Simulation summary

Task: estimate the r²SCAN+rVV10 result for In incorporated on the Zn sublattice in Ca3Ni7Zn2 [#12] (1-in-6 replacement).
Answer: ΔE_sub 0.38 eV

Q: What does rVV10 give for Te incorporated on the I sublattice in AlICl6 [#4] (1-in-6 replacement)?
A: The ΔE_sub is -0.52 eV.

Task: estimate the hybrid DFT (HSE06) result for Cd substituting for Tl in LuTlS2 [R-3m] (1 in 7) (remark: doubtful: it includes the strain energy of another functional's geometry).
Answer: ΔE_sub 1.28 eV

Task: estimate the vdW-DF3-opt2 result for Cd incorporated on the Mg sublattice in Li2Mg2BiAs [#115] (1-in-8 replacement) (remark: doubtful: it includes the strain energy of another functional's geometry).
Answer: ΔE_sub 0.77 eV

Q: What does DFT (PBEsol) give for Ti substituting for Zr (site 2 of 3) in Zr3Al2 [P42/mnm] (1 in 24)?
A: The ΔE_sub is 0.41 eV.

Q: What does BEEF-vdW give for Mg incorporated on the Co sublattice in olivine cobalt(III) phosphate (1-in-8 replacement) (remark: not the ground state; doubtful: it includes the strain energy of another functional's geometry)?
A: The ΔE_sub is -3.90 eV.

Task: estimate the DFT (r2SCAN) result for Si substituting for Al in Sc4Cu2GaAl [R-3m] (1 in 4).
Answer: ΔE_sub -0.66 eV

Task: estimate the HSE06+D3(BJ) result for Br incorporated on the Se sublattice (site 1 of 6) in TaWSSe3 [#8] (1-in-12 replacement) (remark: doubtful: it includes the strain energy of another functional's geometry).
Answer: ΔE_sub -0.62 eV

Q: What does hybrid DFT (HSE06) give for Sr incorporated on the Ca sublattice in Ca2RhIn3 [#166] (1-in-8 replacement) (remark: doubtful: it includes the strain energy of another functional's geometry)?
A: The ΔE_sub is 0.24 eV.

Task: estimate the DFT (PBEsol) result for Se incorporated on the S sublattice in Sc2BiS [#166] (1-in-7 replacement).
Answer: ΔE_sub 0.58 eV

Task: estimate the hybrid DFT (HSE06) result for Sb substituting for Pb in Pb2TiNbO6 [P4/mmm] (1 in 8) (remark: doubtful: it includes the strain energy of another functional's geometry).
Answer: ΔE_sub 2.18 eV

Q: What does PET-OMAD-S (machine-learned potential) give for Tl incorporated on the Sn sublattice (next to 6 Se) in ordered Sn0.4Ge0.6S0.2Se0.8 [#8] (1-in-6 replacement)?
A: The ΔE_sub is 0.07 eV.

Task: estimate the DFT-LDA result for Ga incorporated on the B sublattice in chalcopyrite CuBS2 (1-in-10 replacement) (remark: doubtful: it includes the strain energy of another functional's geometry).
Answer: ΔE_sub -0.26 eV

Q: What does r²SCAN+D3(BJ) give for Li incorporated on the Si sublattice in β-lutetium pyrosilicate (1-in-6 replacement)?
A: The ΔE_sub is 11.06 eV.

Q: What does hybrid DFT (HSE06) give for Pb substituting for Al in Zn2AlNO2 [Cmc21] (1 in 6) (remark: doubtful: it includes the strain energy of another functional's geometry)?
A: The ΔE_sub is 6.92 eV.

Q: What does PET-OMat-S (machine-learned potential) give for La incorporated on the Ba sublattice (6-fold site) in Ba4RhO6 [#139] (1-in-12 replacement)?
A: The ΔE_sub is -2.48 eV.

Task: estimate the hybrid DFT (HSE06) result for Pt substituting for Co in La3Co2Sn7 [P2/m] (1 in 4).
Answer: ΔE_sub -2.06 eV

Q: What does DFT (r2SCAN) give for S incorporated on the B sublattice in dinickel boride [#140] (1-in-8 replacement)?
A: The ΔE_sub is 1.34 eV.

Q: What does SG4 give for Bi incorporated on the Sn sublattice (next to 1 Ge, 2 Si and 1 Sn) in ordered Sn0.4Ge0.2Si0.4 [#2] (1-in-12 replacement) (remark: doubtful: it includes the strain energy of another functional's geometry)?
A: The ΔE_sub is 0.87 eV.

Task: estimate the optB88-vdW result for Sn incorporated on the Mg sublattice (next to 4 Mg and 4 Zr) in Mg2ZrRh [#216] (1-in-16 replacement) (remark: doubtful: it includes the strain energy of another functional's geometry).
Answer: ΔE_sub -0.84 eV

Task: estimate the DFT (r2SCAN) result for Mn incorporated on the Cu sublattice in Zr2CuP [#38] (1-in-7 replacement).
Answer: ΔE_sub 0.74 eV

Task: estimate the hybrid DFT (HSE06) result for Al incorporated on the Ga sublattice (site 4 of 5) in ordered In0.375Ga0.625P0.875As0.125 [#25] (1-in-10 replacement) (remark: doubtful: it includes the strain energy of another functional's geometry).
Answer: ΔE_sub -0.39 eV

Task: estimate the r²SCAN+rVV10 result for Cu incorporated on the Ni sublattice in Sr2NiSi3 [#25] (1-in-4 replacement).
Answer: ΔE_sub 0.22 eV

Task: estimate the hybrid DFT (HSE06) result for Ag substituting for Pd in TiPt9Pd2 [P4/mmm] (1 in 4).
Answer: ΔE_sub 0.18 eV

Task: estimate the hybrid DFT (HSE06) result for Zn incorporated on the Ga sublattice in RuIr6Ga [#123] (1-in-4 replacement) (remark: doubtful: it includes the strain energy of another functional's geometry).
Answer: ΔE_sub 0.73 eV

Task: estimate the hybrid DFT (HSE06) result for Pb substituting for Al (site 2 of 2) in Zr8Al4CN3 [P-3m1] (1 in 12).
Answer: ΔE_sub 0.38 eV

Q: What does hybrid DFT (HSE06) give for Ag incorporated on the Ru sublattice in RuRhNi2Al4 [#123] (1-in-4 replacement) (remark: doubtful: it includes the strain energy of another functional's geometry)?
A: The ΔE_sub is 2.40 eV.

Task: estimate the DFT (PBEsol) result for Cu incorporated on the Rh sublattice in L12 TiRh3 (1-in-24 replacement).
Answer: ΔE_sub 0.49 eV

Task: estimate the DFT (r2SCAN) result for P incorporated on the N sublattice (site 2 of 2) in magnesium cyanamide [#62] (1-in-16 replacement).
Answer: ΔE_sub 3.55 eV

Q: What does DFT (r2SCAN) give for Hf incorporated on the Sc sublattice (site 2 of 3) in Sc8C5 [#12] (1-in-16 replacement)?
A: The ΔE_sub is -0.21 eV.

Task: estimate the PET-OMat-S (machine-learned potential) result for Sb incorporated on the Te sublattice (next to 5 Ba and 1 Ca) in ordered Ba0.75Ca0.25Te [#65] (1-in-16 replacement).
Answer: ΔE_sub 2.16 eV

Q: What does DFT (PBEsol) give for Nb incorporated on the Au sublattice in purple plague (AuAl2) [#225] (1-in-8 replacement)?
A: The ΔE_sub is 3.17 eV.